Simulation summary

a free-standing (010) film of 8 cation layers cut from antipolar orthorhombic (Pbca) ZrO2, indexed on a 10.1 × 5.3 × 5.1 Å cell, bare by r2SCAN+rVV10 (remark: the same calculation in HSE06 missed its lab check; the k-mesh can miss a band edge) -> bulk-referenced ionization potential (average of the two surfaces) 8.93 eV